r²SCAN+rVV10 predicts that the band of the bend of OH bonded to Ga and In (the 3rd highest in wavenumber of 4 such; 2 modes per cell) at the reacting site before the step O-H* + O-AlCl2* → (O)2AlCl* + HCl (earlier: AlCl3 monomer binds at O-H and loses Cl as HCl) on amorphous InGaZnO₄ with a surface OH density of 6.9 nm⁻² (1.2 nm² cell) (remark: such values missed their lab check in r2SCAN+rVV10; one small patch, and a learned potential made the glass; other bonds also changed, which the equation doesn't show) has a harmonic wavenumber (intensity-weighted mean) of 849 cm-1 and a harmonic wavenumber with D in place of H of 630 cm-1.
PBEsol (partly with r²SCAN force constants) + T-matrix and Boltzmann transport gives a H_O center in sapphire (aluminum oxide) (charge -2, 1 unpaired electron, H relaxed off the site, like an interstitial beside a vacancy, no free-carrier scattering, 1e20 defects/cm³) (remark: the same calculation in r2SCAN missed its lab check on dopants that give free carriers; the defect's scattering is probably a little low; leaves out scattering by the defect's spin or reorientation) a mean phonon-defect scattering rate (2 THz) of 8.0 ns⁻¹, a mean phonon-defect scattering rate (3 THz) of 140 ns⁻¹, a mean phonon-defect scattering rate (4 THz) of 200 ns⁻¹, a mean phonon-defect scattering rate (6 THz) of 210 ns⁻¹, a mean phonon-defect scattering rate (8 THz) of 200 ns⁻¹ and a mean phonon-defect scattering rate (12 THz) of 220 ns⁻¹.
LAK on r²SCAN geometries predicts that an O atom (of a hydroxyl; neighbours Zn at 2.02 Å (which has 5 O), In at 2.19 Å (6 O), In at 2.56 Å (5 O); H at 0.981 Å; 0.98 Å from the defect) at two interstitial H from a split H2 (charge 0; as one H on metal and a hydroxyl; the metals nearest to either H are In at 1.7 Å, Zn at 2.5 Å, Ga at 2.6 Å, In at 2.6 Å and Ga at 3.0 Å) in amorphous oxide with a metal composition of In:Ga:Zn = 2:1:1 (remark: such values missed their lab check; a learned potential made the glass; the structure isn't a minimum in HSE06; the sign means little, as η is near 1) has a quadrupole coupling C_Q of ¹⁷O of -5.47 MHz and a field-gradient asymmetry η of 0.99.
optB88-vdW on rev-vdW-DF2 geometries predicts that an ordered monolayer of the phosphonic acid C12H27O3P (R-PO(OH)2 → RPO3* + H2, R = dodecyl) on bare (110)-oriented NiAl surface (3.46 molecules per nm², 2 per cell) (remark: this kind of calculation missed its lab check; such changes were mostly too negative; noisy by about 0.05 eV; the molecules pull a cation off the surface, and may etch it) has a change in work function on coating of -1.28 eV.
optB88-vdW//rev-vdW-DF2 gives the reaction Mo(PF3)6* → Mo(PF3)5* + PF3* on Si-terminated tetragonal MoSi2(112) precovered with 1.8 PF3 per nm² (1.65 nm² cell) (remark: the same calculation in rev-vdW-DF2 missed its lab check on clean surfaces' barriers; counts from the reactant's rearranged layer) an energy of the transition state relative to the gas-phase reactant of 0.16 eV and an energy of the transition state less that on the clean surface, both relative to the gas of -0.35 eV.
DFT (r2SCAN) gives a nearest-neighbor Zn_Ga–Liᵢ pair in zinc-blende gallium arsenide (space group F4̄3m, no. 216) (charge 0, C2v symmetry) a mean distance from Li to 4 As neighbours (for the defect's Li, 64-site cell, one k-point) of 2.496 Å and a net spin moment of 0 μB.
DFT (r2SCAN) predicts that interstitial Ru in zinc-blende ZnS (space group F-43m) (in the lowest form on its migration path) (remark: not checked against measurements) has an isotropic principal value of the elastic dipole (positive if it expands the crystal) (charge 0) of 6.4 eV.
DFT (r2SCAN) gives a nearest-neighbor Be_Al–v_As pair in cubic aluminum arsenide (in its lowest form at each charge) (remark: not checked against measurements) a lowest principal value of the elastic dipole (positive if it expands the crystal) (charge 0) of -13.3 eV, a middle principal value of the elastic dipole (positive if it expands the crystal) (charge 0) of -13.3 eV and a highest principal value of the elastic dipole (positive if it expands the crystal) (charge 0) of -3.4 eV.
HSE06-D3(BJ)//r²SCAN+rVV10 predicts that the etch step *HfF4 + HF(g) → *HfF4-F + H (on 1 O) (HF splitting its H-F bond) on fluorinated monoclinic HfO2(-111), with 18.3 F per nm² (at a site where one Hf atom starts bonded to O at 1.96, O at 1.98, O at 2.22, F at 2.01, F at 2.05, F at 2.14, F at 2.34 Å, 1.31 nm² cell) (remark: not checked against measurements; the surface is metastable, as it has a lower form) has an activation barrier (from the adsorbed state) of 1.37 eV, a transition-state energy (relative to the separated reactants) of 0.65 eV and a reverse barrier (from the adsorbed state) of 0.43 eV.
harmonic transition-state theory on r²SCAN+rVV10//rev-vdW-DF2 gives TaF* decomposition into Ta* and F* on the Al-terminated (110) surface of Al₃Ta precovered with 9.3 C atoms per nm² (1.4 nm² cell) (remark: the same calculation in rev-vdW-DF2 missed its lab check on clean surfaces' barriers; the surface itself rearranges; the layer rearranges into a lower form than its reference; the layer has a lower arrangement that the search missed; the barrier may be too high, as the path starts above the reactants' lowest state; the saddle has no imaginary mode on a rigid slab; counts from the reactant's rearranged layer; the top may be too high, as its layer is in a higher form than the reactant's; the search may have missed a lower arrangement of the layer; may include a further rebuilding of the surface; the barrier may be too low, as DFT didn't follow the whole path) a log10 of the backward rate constant in s⁻¹ (300 °C, per site at unit coverages) of -12.9.
RPBE on rescaled PBEsol geometries gives the Ag solute atom at the (111) surface of aluminum (Al) (space group Fm3̄m, no. 225) (unreconstructed, with the B step (close-packed, with a triangular microfacet), on the vicinal (332) surface with terraces 13.1 Å wide, one Ag per 8.5 Å of step) (remark: the same calculation in r2SCAN+rVV10 missed its lab check; sensitive to the k-mesh) a binding energy to the step (from its best terrace site to its best step site, positive if it gathers at steps) of 0.28 eV, a change in the step energy per length (on moving the Ag from the terrace to the step) of -33 meV/Å, a log10 of the ratio of its best step site's occupancy to its best terrace site's (dilute Boltzmann estimate at 25 °C) of 4.8, a log10 of the ratio of its best step site's occupancy to its best terrace site's (dilute Boltzmann estimate at 200 °C) of 3.0 and a log10 of the ratio of its best step site's occupancy to its best terrace site's (dilute Boltzmann estimate at 400 °C) of 2.1.
G0W0@ωB97X-D3(BJ)//ωB97X-D3(BJ) predicts that gaseous MnO (name: manganese monoxide) (remark: not checked against measurements) has a binding energy of occupied level 7 (counted from the highest, with levels of like energy grouped) of 13.0 eV and a binding energy of occupied level 8 (counted from the highest, with levels of like energy grouped) of 26.2 eV.
HSE06 on r²SCAN geometries predicts that a Zn atom (bonded to 4 O; 3.91 Å from the defect) at an O vacancy holding one H (charge +1; as H on metal; the missing O was bonded to 4 Zn; nearest metals Zn at 1.6 Å, Zn at 2.0 Å, Zn at 2.1 Å, Zn at 2.9 Å and Zn at 3.5 Å) in amorphous Ga-Zn oxide (Ga:Zn = 1:5) (remark: such values missed their lab check; a learned potential made the glass; the sign means little, as η is near 1) has a quadrupole coupling C_Q of ⁶⁷Zn of -21.1 MHz.
DFT (r2SCAN) gives an In atom (with a share of the trapped electrons; neighbours O at 2.09, 2.11 and 2.25 Å; nearest metal Zn at 2.56 Å; 2.18 Å from the defect) at an O vacancy holding one H (charge -1; as H on metal; the missing O was bonded to 2 In, 1 Ga and 1 Zn; nearest metals Ga at 2.1 Å, In at 2.2 Å, Zn at 2.2 Å, In at 2.4 Å and Zn at 3.2 Å) in amorphous oxide with a metal composition of In:Ga:Zn = 1:3:2 (remark: a learned potential made the glass; it may ionize in a larger cell; metals trap two of the electrons, and in HSE06 such forms are almost never as stable as charge +1) a gain of s electrons in the atom's sphere (relative to the same atom without the defect) of 0.23.
r²SCAN on r²SCAN+rVV10 geometries predicts that a free-standing (-111) film of 6 cation layers cut from monoclinic (P21/c) ZrO2 (bare, doped with 2 Y for Zr and 1 O vacancy per 44 Å² cell, dopants in the second cation layer) (remark: the same calculation in r2SCAN+rVV10 missed its lab check; includes a move of the O vacancy to the surface) has a segregation energy from the film's middle (negative if favorable) of -0.503 eV per Y.
DFT (r2SCAN) gives an Oᵢ center in zinc-blende indium phosphide (space group F4̄3m, no. 216) (charge 0, C1 but nearly Cs symmetry, local vibrational mode: the 3rd highest of 5 found about its light atoms, mostly of atoms other than the defect's O) (remark: the defect has a further local mode, which wasn't calculated; may lie within the host's longitudinal optical band) a share of the mode's kinetic energy (on a P 1.58 Å from the defect's O) of 0.42, a share of the mode's kinetic energy (on a nearby P) of 0.19 and a share of the mode's kinetic energy (on an In 2.06 Å from the defect's O) of 0.05.
optB86b-vdW on r²SCAN geometries predicts that Co migration by the vacancy mechanism in NbSi2 (space group P6222) (on Nb's site, paired with a vacancy of Nb) (remark: the same calculation in r2SCAN missed its lab check; an upper bound) has an activation energy of diffusion at a fixed vacancy concentration of 4.25 eV.
DFT (LDA) gives polar orthorhombic (Pca21) ZrO2 with Y on 12.5% of the cation sites and W on 6.25% of the cation sites (stress-free, one quasi-random Zr26Y4W2O64 cell, uniform polarization reversal with the polar and spacer layers swapping roles) (remark: the same calculation in r2SCAN+rVV10 missed its lab check; real films switch at far lower fields) an intrinsic coercive field from the path's steepest slope (forward) of 9.2 MV/cm and an intrinsic coercive field from the path's steepest slope (backward) of 9.6 MV/cm.
ωB97M-V/SMD//B3LYP-D4 gives the second transition state in the aqueous cleavage of the Si-O bond of Si(CH3)2(OH)-OSi(OH)3 (a cluster model of a low-k organosilicate) by HF2⁻ with NH4⁺ (3 further explicit waters, etchant at 1 mol/L, its parts already together, associative path; at this point: Si-O breaks and H transfer) a Si-O Wiberg bond order (bond to the leaving group) of 0.32, an intrinsic atomic orbital charge on the central Si of 1.72 e and an intrinsic atomic orbital charge on the leaving O of -0.96 e.
r²SCAN on HSE06 geometries predicts that a Cu_Ge center in rutile germania (charge 0, spin 3/2, about Cs symmetry, nucleus: O with 2 Ge at 1.85 Å and 1 Cu at 1.95 Å, 1.95 Å from the atom with the most spin, mean of 2 alike) (remark: in a test radical the isotropic part was over 25% off the all-electron value) has an isotropic ¹⁷O hyperfine coupling a of -30.0 MHz and an axial ¹⁷O hyperfine coupling b (A∥ = a + 2b) of -6.46 MHz.
RPBE//rev-vdW-DF2 gives the reaction CO2* → CO* + O* on Ni-terminated δ-Ni2Si(100) (axes b < a < c) precovered with 5.7 CO per nm² (1.05 nm² cell) (remark: the layer rearranges into a higher form than its reference, and a lower one may exist) a reverse activation barrier from the separately adsorbed products of 1.37 eV and an energy of the transition state relative to the gas-phase reactant of 1.22 eV.
transition-state theory on HSE06-D3(BJ)//r²SCAN+rVV10 with a ωB97M-V cluster correction gives the etch step (*Si)2(*SiCl)GeCl + HCl(g) → (*Si)(*SiCl)GeCl2 + *SiH (HCl breaking the Ge-Si back bond) on Cl-terminated Si₀.₅Ge₀.₅(100)-(2×1) with one Cl per dimer atom (at the Ge that starts bonded to Cl at 2.16, Si at 2.40, Si at 2.41 and Si at 2.46 Å, whose 2.41 Å bond breaks, 1.22 nm² cell) (remark: r2SCAN+rVV10 missed its lab check on barriers; a lower path may exist; one random arrangement of the alloy) a log10 of the rate of crossing the barrier in s⁻¹ (from the gas at 1 Torr, per free site, 25 °C) of -32.2, a log10 of the rate of crossing the barrier in s⁻¹ (from the gas at 1 Torr, per free site, 250 °C) of -17.1, a log10 of the rate of crossing the barrier in s⁻¹ (from the gas at 1 Torr, per free site, 600 °C) of -8.9 and a log10 of the rate constant of crossing the barrier in s⁻¹ (from the adsorbed state, 25 °C) of -25.6.
DFT (r2SCAN) predicts that the Ta-decorated Σ3(112)/[11̄0] STGB in fcc-Ir (substituting for Ir, 1.38 solute atoms per nm²) (remark: the solute's site lies off the boundary plane) has a shortest Ta-Ir distance of 2.69 Å, a Bader charge of the Ta solute of 1.76 e and an expansion normal to the boundary, relative to the clean one of 0.02 Å.
ωB97X-D3(BJ) predicts that the transition state of the gas-phase ligand exchange Ir(acac)(cod) + Al(CH3)3 → Ir(CH3)(cod) + Al(acac)(CH3)2 (singlet path, step 1 of 2; acac: acetylacetonate, cod: 1,5-cyclooctadiene) has a magnitude of the imaginary frequency of 56 cm-1 and a total Hirshfeld charge on the first reactant's atoms of 0.31 e.
DFT-PBEsol predicts that the band of the symmetric C-H stretch of CH3 bonded to O (2 modes per cell) at the reacting site after the step N-H* + Si(nPr)(OMe)3 → N-Si(nPr)(OMe)2* + MeOH on β-Si3N4(0001) with 6.0 NH2 and 6.0 NH per nm² (1.5 nm² cell) (remark: the product may have lower forms) has a mean length of the stretching bonds of 1.107 Å.
rev-vdW-DF2 predicts that the reaction CH3NC(CH3)NCH2O* → CH3NC(CH3)NCH2* + O* on Cu(111) (remark: this method missed its lab check) has an activation barrier from the adsorbed reactant of 0.98 eV.
ωB97X-D3(BJ) gives gaseous Hf(OMe)4(thf)⁺ (doublet, cation of: tetramethoxo(tetrahydrofuran)hafnium) a shortest Hf-O distance (center to ligand) of 1.912 Å, a longest Hf-O distance (center to ligand) of 2.274 Å, a smallest O-Hf-O angle of 81 degrees and a largest O-Hf-O angle of 173 degrees.
rev-vdW-DF2 gives Al(CH₃)₂Cl* dissociation into Al(CH₃)₂* and Cl* on Al-terminated RuAl(100) with 16.7 preadsorbed O atoms per nm² (1.07 nm² cell) (remark: the layer has a lower arrangement that the search missed; the surface itself rearranges; counts from the reactant's rearranged layer) a Al-Cl distance in the transition state (breaking bond) of 3.10 Å, a magnitude of the transition state's imaginary frequency (rigid slab) of 91 cm-1, a net Bader charge on the adsorbate in the transition state of 0.07 e and a zero-point correction to the forward barrier of -0.01 eV.
transition-state theory with Eckart tunneling on r²SCAN-D4//ωB97X-D3(BJ) predicts that the gas-phase ligand exchange Pt(CH₃)₂(cod) + SiH₂I₂ → Pt(CH₃)(cod)I + SiH₂ICH₃ (cod: 1,5-cyclooctadiene) (remark: not checked against measurements; part of the path wasn't followed, so the barrier may be higher) has a log10 of the rate constant in cm³ molecule⁻¹ s⁻¹ (100 °C, high-pressure limit) of -29.6, a log10 of the rate constant in cm³ molecule⁻¹ s⁻¹ (200 °C, high-pressure limit) of -26.9, a log10 of the rate constant in cm³ molecule⁻¹ s⁻¹ (300 °C, high-pressure limit) of -25.2 and a log10 of the rate constant in cm³ molecule⁻¹ s⁻¹ (400 °C, high-pressure limit) of -23.9.
r²SCAN+rVV10//rev-vdW-DF2 predicts that the reaction Ti(CH3)2(NH3)Cp2* → Ti(CH3)(NH3)Cp2* + CH3* on N/Ti-terminated TiN(100) (remark: this method puts whole depositions too far uphill) has a reaction energy (each species adsorbed separately) of -0.42 eV.
LAK on r²SCAN geometries gives an O atom (bonded to 2 In, 1 Ga and 1 Zn; 2.81 Å from the defect) at interstitial H (charge +1; as a hydroxyl; nearest metals Ga at 2.4 Å, Zn at 2.5 Å, In at 2.6 Å, In at 2.8 Å and Zn at 3.4 Å) in amorphous oxide with a metal composition of In:Ga:Zn = 1:4:1 (remark: such values missed their lab check; a learned potential made the glass) a quadrupole coupling C_Q of ¹⁷O of 3.66 MHz.
binary-encounter-Bethe (BEB) theory on Hartree-Fock orbitals with an ωB97M-V threshold predicts that gaseous ZrCpMe3 (name: (cyclopentadienyl)trimethylzirconium) (remark: not checked against measurements) has a total electron-impact ionization cross section at 10 eV of 0.505 Å², a total electron-impact ionization cross section at 12 eV of 2.07 Å² and a total electron-impact ionization cross section at 15 eV of 4.52 Å².